Calculated properties

With r2SCAN+rVV10, we obtain for Li2PdGe (F-43m, cubic) a magnetic moment per atom of 0.00 μ_B/atom.
With DFT-r2SCAN, we obtain for Ti3Cu2 (P4/nmm, tetragonal) a magnetic moment per atom of 0.00 μ_B/atom.
Calculations on Bi3ScS6 (P21/m, monoclinic) (no spin) with DFT-r2SCAN yield a density of 6.07 g/cm^3 and a cohesion energy of 3.66 eV per atom.
Calculations on an interstitial Ga atom in fluorite-type cobalt disilicide (Fm-3m, cubic) with DFT-r2SCAN (remark: with one Co atom pushed out of its site, with the framework broken) yield a binding energy of a single interstitial Ga atom of -1.77 eV.
With r2SCAN+rVV10, we obtain for Tl5Te3 (I4/mcm, tetragonal) a calculated E_gap of 0.00 eV. In the lab, it shows a band gap of 0 eV (body-centered tetragonal, a metal, no gap).
Calculations on K2Ag2SnSe4 (0 1 0) (P2/c, monoclinic) with r2SCAN+rVV10 yield a surface formation energy of 0.41 J/m^2.
Calculations on Ba2PtO3 (Immm) with r2SCAN+rVV10 yield a density of 8.23 g/cm^3, an energy relative to the most stable decomposition products of -8 meV/atom and a cohesion energy of 5.40 eV per atom.
With an estimate of Ce³⁺'s light (r2SCAN+U ΔSCF and a learned potential's force constants, scaled to measurement), we obtain for gadolinium chloride (Cmcm, orthorhombic) an estimated Ce³⁺ 5d–4f photoluminescence (PL) energy of 3.24 eV.
Calculations on Sm5Ga2Bi (I4/mcm, tetragonal) with DFT-r2SCAN (remark: 4f moments left out) yield a magnetic moment per atom of 0.00 μ_B/atom.
With HSE06+D3, we obtain for CuHg2AlTe4 (Pmn21, orthorhombic) a ΔHf of -0.29 eV per atom.
With DFT-HSE06, we obtain for La3Te4 (I-43d) a calculated E_gap of 0.00 eV.
With DFT-r2SCAN, we obtain for LiZn2GaS4 (1 0 2) (I-42m, tetragonal) an Ead (intact H2, r2SCAN) of -0.09 eV.
With DFT-HSE06, we obtain for Tl3TaS4 (I-43m, cubic) a calculated E_gap of 3.23 eV. Measurements on it find a band gap of 2.6 eV.
Calculations on CuIn15Sb8P8 (C2, monoclinic) with r2SCAN+rVV10 yield a density of 5.38 g/cm^3, an energy relative to the most stable decomposition products of 61 meV/atom, a cohesion energy of 3.16 eV per atom and a DOS at the Fermi level of 0.23 per eV per atom.
With r2SCAN+rVV10, we obtain for In2Te2S (Imm2, orthorhombic) a ΔHf of -0.49 eV per atom.
With DFT-r2SCAN, we obtain for Fe6AlGe (10-17) (R-3m, rhombohedral) a surface formation energy of 2.03 J/m^2.
With DFT-r2SCAN, we obtain for Pr2NiIr (P21/m, monoclinic) an atomic volume of 23.1 Å³ per atom.
Calculations on Ta4GaSi (P4/nbm, tetragonal) with DFT-r2SCAN yield a magnetic moment per atom of 0.00 μ_B/atom.
Calculations on SrMg5Ge2 (Immm, orthorhombic) (anion: Ge) with DFT-r2SCAN yield a hydrolysis reaction energy ΔE for GeH4 generation of -2.39 eV per H₂O.
Calculations on W7Mo24Ge (Fm-3m, cubic) with DFT-r2SCAN yield a magnetic moment per atom of 0.00 μ_B/atom.
With DFT-r2SCAN, we obtain for MgZn2As2 (P-3m1, trigonal) a magnetic moment per atom of 0.00 μ_B/atom.
With HSE06 (on a learned potential's structures, which DFT didn't relax again where its forces were small, with any size correction from that potential's own relaxations, and in HSE06's lattice), we obtain for Mg2HfO4 (P4122, tetragonal) (ion: Cu, by: interstitial, directions: 1) (remark: here with no correction for the supercell's size) a HSE06 migration barrier of interstitial Cu along the lowest-energy path of 0.508 eV.
With r2SCAN+rVV10, we obtain for Sr2CdBi2 (Cmc21, orthorhombic) a density of 6.71 g/cm^3, an energy relative to the most stable decomposition products of -10 meV/atom and a cohesion energy of 2.94 eV per atom.
With DFT-r2SCAN, we obtain for Ca2PtIrO6 (C2/m, monoclinic) (remark: the crystal is unstable) an energy required to liberate one O2 molecule of 2.10 eV per molecule.
With DFT (LDA), we obtain for V5Ge (Cmmm) a magnetic moment per atom of 0.00 μ_B/atom.
With G0W0 from r2SCAN, we obtain for InAsSe3 (Cmc21, orthorhombic) a bandgap calculated with G0W0 of 1.13 eV.
With r2SCAN+U, we obtain for Cu8Al15RhO32 (C2/m, monoclinic) an atomic volume of 9.4 Å³ per atom.
Calculations on CuIn2AsTe2 (I-4m2, tetragonal) with the study of doping limits (r2SCAN, against HSE06's band edges) yield a depth of the n-type pinning level below the bottom of the conduction band of -0.27 eV, a p-type Fermi level limit above Ev of -0.03 eV and a lower of the two doping limits, each measured into the gap from its band edge of -0.27 eV.
With r2SCAN+rVV10, we obtain for ordered Cu3Ta0.5Nb0.5Te4 (0 0 1) (P-4m2, tetragonal) a surface formation energy of 0.55 J/m^2.
Calculations on Th5Al6 (Cmmm) with DFT-r2SCAN yield a B0 of 78 GPa.
With r2SCAN+rVV10, we obtain for ZnInGeAs3 (I-42d, tetragonal) a B0 of 67 GPa.
Calculations on Sr16Mn7GeMo8O48 (P-1, triclinic) with r2SCAN+U yield a density of 5.46 g/cm^3 and an energy relative to the most stable decomposition products of 39 meV/atom.